- Ti3NbCN3 [P4mm]: hybrid DFT (HSE06) (remark: without LO-TO splitting) highest phonon wavenumber at q = 0 (without LO–TO splitting) 684 cm⁻¹
- SnZr2S2Se4 [C2]: HSE06+D3(BJ) V/N 23.6 A^3/atom
- Ta3NbTi2C6 [P3m1]: DFT (LDA) ΔEf -0.76 eV/atom
- Ga5AlN4P2 [P3m1]: DFT (PBEsol) K0 134 GPa
- ZrTaNbSi6 [P2]: PET-OMAD-S (machine-learned potential) V/N 14.9 A^3/atom
- Hg3Zn5S5Se3 [P3m1], +2.4% biaxial strain parallel to (0001), zero out-of-plane strain: DFT (r2SCAN) total energy per atom referenced to zero strain 10.90 meV atom⁻¹, half-trace of the in-plane stress tensor (compression negative) 3.002 GPa
- Zr3Pd4BiAs3 [I222]: DFT (PBEsol) Voigt–Reuss–Hill shear modulus 38.32 GPa, VRH-averaged elastic modulus E 103.5 GPa, highest Γ-point phonon frequency of the simulation cell 249.5 cm⁻¹, alloy formation enthalpy from the I-42m parent compounds Zr3Pd4As4 and Zr3Pd4Bi4 22.37 meV atom⁻¹, Poisson's ratio νH in the Hill approximation 0.350, longitudinal sound speed in the polycrystalline material 4.502 km s⁻¹
- Sc2PBi [P63/mmc], at 1 gigapascals: MACE-MPA-0 (machine-learned potential) V/N 22.2 A^3/atom
- NaAuTe [F-43m]: PET-MAD-S 1.6 (machine-learned potential) Voigt–Reuss–Hill shear modulus 19.09 GPa, VRH-averaged elastic modulus E 49.61 GPa, elastic stiffness c11 62.67 GPa, elastic stiffness c12 30.55 GPa, elastic stiffness c44 21.42 GPa, Poisson's ratio νH in the Hill approximation 0.300
- AgHgPS4 [Pc]: rMS-RPBEl average electron effective mass 0.33 mₑ
- Ti3Mo2Si3C8 [P3m1]: DFT (PBEsol) wavenumber of the lowest-lying optical phonon at the Brillouin zone centre (negative if imaginary) 14.46 cm⁻¹
- Hg3CdSe2Te2 [Pmm2]: hybrid DFT (HSE06) calculated lowest direct bandgap 0.216 eV